Computed values

Crystal	Symmetry	Case	Theory	²⁷Al quadrupolar coupling constant [MHz]	N↑ − N↓ in the atom's Voronoi cell [electrons]
wurtzite aluminium nitride	P6₃mc	vacancy–Sc defect pair (V_N–Sc_Al), charge 0, spin 1/2, about Cs symmetry, nucleus: Al with 3 N at 1.88 to 1.90 Å, 2.93 Å from the atom with the most spin	PBEsol on HSE06 geometries	10.2	0.052